[DFT-LDA] (11-20)-oriented WC-type VN surface (P-6m2, hexagonal), 5.4 Å film: vacuum work function = 4.4 eV [experiment: VN (Fm-3m): work function = 2.75 eV (thermionic emission)]